Task: estimate the HISS result for normal Zn-O bond near the interface of a-Al$_{2}$O$_{3}$ on a-InGa$_{3}$Zn$_{2}$O$_{8}$ (0.5 Å into the amorphous InGa3Zn2O8 from interface 2, total charge 0, reaction: Zn-O + H2 → Zn-H + H-O) (remark: one path at one site in one model; the H2 is bound to the site; the start is hardly a minimum; not checked against measurements).
Answer: energy of the initial state relative to the neutral site alone and H2 in the gas 1.17 eV

Task: estimate the RPBE result for normal Hf-O bond near the interface of a-HfO$_{2}$ on a-In$_{2}$O$_{3}$ (2.0 Å into the amorphous HfO2 from interface 1, total charge 0, reaction: Hf-O + H2 → Hf-H + H-O) (remark: one path at one site in one model; may include a change elsewhere in the stack; not checked against measurements).
Answer: energy of the initial state relative to the neutral site alone and H2 in the gas 1.31 eV, energy of the transition state relative to the neutral site alone and H2 in the gas 2.24 eV and energy of the final state relative to the neutral site alone and H2 in the gas 1.72 eV

Task: estimate the RPBE result for near-interfacial V_O in an amorphous HfO$_{2}$/InGaZn$_{4}$O$_{7}$ bilayer, both layers amorphous (6.6 Å into the amorphous InGaZn4O7 from interface 2, total charge 0, reaction: the O vacancy + H2 → 2 H on its cations) (remark: one path at one site in one model; not checked against measurements).
Answer: energy of the initial state relative to the neutral site alone and H2 in the gas 1.29 eV, energy of the transition state relative to the neutral site alone and H2 in the gas 2.17 eV and energy of the final state relative to the neutral site alone and H2 in the gas 1.19 eV

Task: estimate the r2SCAN result for near-interfacial V_O in an amorphous Al$_{2}$O$_{3}$/InGaZnO$_{4}$ bilayer, both layers amorphous (5.1 Å into the amorphous Al2O3 from interface 2, total charge 0, reaction: the O vacancy + H2 → 2 H on its cations) (remark: one path at one site in one model; not checked against measurements).
Answer: energy of the initial state relative to the neutral site alone and H2 in the gas 0.80 eV, energy of the transition state relative to the neutral site alone and H2 in the gas 1.37 eV and energy of the final state relative to the neutral site alone and H2 in the gas -0.29 eV

Q: What does HISS give for an O vacancy near the interface of amorphous Al2O3 on amorphous InGaZn4O7 (6.7 Å into the amorphous InGaZn4O7 from interface 2, total charge 0, reaction: the O vacancy + H2 → 2 H on its cations) (remark: one path at one site in one model; not checked against measurements)?
A: The energy of the initial state relative to the neutral site alone and H2 in the gas is 0.70 eV and the energy of the transition state relative to the neutral site alone and H2 in the gas is 1.61 eV.